compound & space group & system & theory & result \\
\hline
WTi3O8 & Cmmm & - & PBEsol & density of states within about 0.4 eV of the Fermi level 0.488 states/eV per atom \\
V2WC3 & P-62c & - & PBEsol & density of states within about 0.4 eV of the Fermi level 0.756 states/eV per atom \\
orthorhombic Al7 Co4 Ir1 & Pmmm & biaxially strained by +1% in the (001) plane & vdW-DF & density of states within about 0.4 eV of the Fermi level 0.631 states/eV per atom \\
hexagonal Al1 Ru3 Si1 Y1 & P63/mmc & - & PW91 & density of states within about 0.4 eV of the Fermi level 0.973 states/eV per atom \\
cubic tellurium & Pm-3m & - & WC & density of states within about 0.4 eV of the Fermi level 0.561 states/eV per atom \\
monoclinic Ga1 In10 Sn1 & C2 & biaxially strained by +1.2% in the (001) plane & r2SCAN & density of states within about 0.4 eV of the Fermi level 0.461 states/eV per atom \\
SbB2As3 & P-6m2 & +1% biaxial strain in the (0001) plane & PBE+D3(BJ) & density of states within about 0.4 eV of the Fermi level 0.162 states/eV per atom; energy relative to the unstrained cell 3.490 meV/atom; mean in-plane stress, positive in tension 2.791 GPa \\
monoclinic Nb1 O8 V2 W1 & P2/m & - & PBE & density of states within about 0.4 eV of the Fermi level 0.496 states/eV per atom; spin polarisation near the Fermi level 69.23 %; largest spin moment on one atom 1.632 μB \\